Simulation summary

Cd1 Pb4 Se5 [I4/mmm, no. 139], with the lattice vectors of CdSn4Se5 | HSE12s | calculated smallest direct gap: 0.794 eV
Pb1 S2 [P21/c, no. 14] | HSE06 | calculated smallest direct gap: 1.791 eV
HfZr2S5Te [P1], +2% biaxial strain in the (001) plane, other dimensions held | LC-ωPBE | calculated smallest direct gap: 6.652 eV
As3 N5 [C2/c, no. 15], at p = 20 GPa | r2SCAN | calculated smallest direct gap: 1.770 eV